When the reaction O-H* + O-MoOCl3* → (O)2MoOCl2* + HCl (later ligand exchange; following O-H* + MoOCl4 → O-MoOCl3* + HCl; the grafted Mo is bonded to one O and one OH of the surface) on OH-terminated amorphous SiO₂ (4.1 OH/nm²) (1.45 nm² cell) is calculated with ωB97M-V//r2SCAN+rVV10 (remark: r2SCAN+rVV10 missed its lab check on barriers; one patch of a glass that a learned potential made), the energy barrier is 1.23 eV and the reverse reaction barrier relative to the adsorbed product state is 0.85 eV.
We ran RPBE//r2SCAN+rVV10 on the reaction SiCl3* + H* → SiCl2* + HCl(g) (elimination from an adsorbed fragment; the group's Cl leaves with the other site's H) at neighbouring atoms of two dimers in one row (Si-SiCl3 and Si-H) on otherwise H-covered Si(001)-2×1 (2.36 nm² cell) (remark: not checked against measurements; a lower path may exist) and found that its energy barrier is 3.04 eV.